Calculated properties

Calculations on an O atom (bonded to 4 In; 3.29 Å from the defect) at an O vacancy with one H 2.0 Å away (charge -1; as H on metal; the missing O was bonded to 3 In and 1 Zn; the metals nearest to the vacant site are Zn at 1.5 Å, In at 2.0 Å, In at 2.3 Å, In at 2.8 Å and In at 3.0 Å) in amorphous In-Zn oxide (In:Zn = 1:1) with DFT (r2SCAN) (remark: not checked against measurements; a learned potential made the glass; it may ionize in a larger cell; metals trap two of the electrons, and in HSE06 such forms are almost never as stable as charge +1; without the cell's charged background, about 0.2 eV higher per unit of positive charge; with the core hole its sign may differ) yield an initial-state O 1s core-level binding energy shift relative to the O average in the defect-free film of 0.30 eV and an initial-state O 1s core-level binding energy shift relative to the same atom in the defect-free structure of 0.04 eV.